First-principles data

cubic HfZn3 intermetallic in #221 | SCAN | density of states within about 0.2 eV of the Fermi energy: 0.582 states/eV per atom | mean magnitude of the group velocity on the Fermi surface: 5.053 10⁵ m/s
tetragonal iron cobalt germanide (Fe3Co4Ge) in #123 | r²SCAN+rVV10 | density of states within about 0.2 eV of the Fermi energy: 0.271 states/eV per atom | spin polarization near the Fermi level: 13.82 % | largest local spin magnetic moment μ_spin: 3.153 Bohr magnetons
hexagonal ZrAuGa intermetallic in #194 | r2SCAN meta-GGA | density of states within about 0.2 eV of the Fermi energy: 0.731 states/eV per atom | total-energy difference E − E_F-43m: 19.91 meV per atom
orthorhombic titanium molybdenum nitride (TiMoN2) in #38, on the lattice of WMoN2 | DFT (PBEsol) | density of states within about 0.2 eV of the Fermi energy: 0.232 states/eV per atom
cubic NbTa2Mo intermetallic in #216, on the lattice of NbW2Mo | SCAN+rVV10 | density of states within about 0.2 eV of the Fermi energy: 0.949 states/eV per atom
Zr2AgAuZn2 in P-6m2, at 5 GPa | WC | density of states within about 0.2 eV of the Fermi energy: 0.530 states/eV per atom
PdCoO2 delafossite | r2SCAN meta-GGA | density of states within about 0.2 eV of the Fermi energy: 0.133 states/eV per atom | modulus of rigidity (Hill average): 94.64 GPa | Young's modulus (Voigt–Reuss–Hill average): 249.8 GPa | single-crystal elastic constant C11: 343.4 GPa | single-crystal elastic constant C12: 138.5 GPa | single-crystal elastic constant C13: 142.8 GPa
cubic potassium silver antimonide (KAg2Sb) in #225, on the lattice of KNa2Sb | DFT (PBEsol) | density of states within about 0.2 eV of the Fermi energy: 0.217 states/eV per atom | mean magnitude of the group velocity on the Fermi surface: 6.007 10⁵ m/s
Ca3Zn2Ga in P4/mmm, +1% biaxial strain in the (100) plane | r2SCAN meta-GGA | density of states within about 0.2 eV of the Fermi energy: 0.497 states/eV per atom | total energy per atom referenced to zero strain: 0.979 meV per atom | direction-averaged in-plane stress σip (positive for tension): 0.720 GPa
trigonal zirconium titanium selenide (ZrTi2Se6) in #164, -2.4% uniaxial strain along [1-100] | rVV10 | density of states within about 0.2 eV of the Fermi energy: 0.285 states/eV per atom | total energy per atom referenced to zero strain: 4.035 meV per atom | σ_uniaxial (tensile > 0): -2.341 GPa
tetragonal LuY2Cu intermetallic in #123 | r2SCAN meta-GGA | density of states within about 0.2 eV of the Fermi energy: 1.478 states/eV per atom | mean magnitude of the group velocity on the Fermi surface: 2.453 10⁵ m/s | ħω_p (directional average): 3.466 eV | basal-plane Drude plasma energy ħω_p: 3.944 eV | c-axis Drude plasma frequency: 2.217 eV | (ρλ)_avg over directions: 12.99 10⁻¹⁶ Ω m²
cubic MnRhPtSn intermetallic in #216 | AM05+SOC | density of states within about 0.2 eV of the Fermi energy: 0.742 states/eV per atom | largest local spin magnetic moment μ_spin: 3.784 Bohr magnetons | largest absolute orbital contribution to an atom's magnetic moment: 0.034 Bohr magnetons
tetragonal manganese cobalt silicide (MnCoSi4) in #123 | TASK | density of states within about 0.2 eV of the Fermi energy: 0.510 states/eV per atom | spin polarization near the Fermi level: -68.81 % | largest local spin magnetic moment μ_spin: 0.636 Bohr magnetons
tetragonal NbZn2Ga intermetallic in #123 | optB86b-vdW | density of states within about 0.2 eV of the Fermi energy: 0.219 states/eV per atom | mean magnitude of the group velocity on the Fermi surface: 7.163 10⁵ m/s
tetragonal barium lanthanum hafnium oxide (BaLaHf2O5) in #123 | HSE06 hybrid DFT | density of states within about 0.2 eV of the Fermi energy: 0.106 states/eV per atom
VCuPd2 in I-4m2 | AM05 | density of states within about 0.2 eV of the Fermi energy: 0.827 states/eV per atom | mean magnitude of the group velocity on the Fermi surface: 2.677 10⁵ m/s | spin polarization near the Fermi level: 48.21 % | largest local spin magnetic moment μ_spin: 0.924 Bohr magnetons